An In atom (bonded to 5 O; 3.37 Å from the defect) at an O vacancy (charge +2; the missing O was bonded to 2 In and 1 Ga; nearest metals Ga at 2.1 Å, In at 2.3 Å, In at 2.4 Å, In at 3.4 Å and In at 3.6 Å) in amorphous In-Ga oxide (In:Ga = 2:1) was studied in r2SCAN (remark: not checked against measurements; a learned potential made the glass; without the cell's charged background, about 0.2 eV higher per unit of positive charge; with the core hole its sign may differ), where its initial-state indium 1s core-electron binding energy minus its mean value in the film without defects equals -0.06 eV and its initial-state indium 1s core-electron binding energy minus that of the same atom without the defect equals -0.04 eV.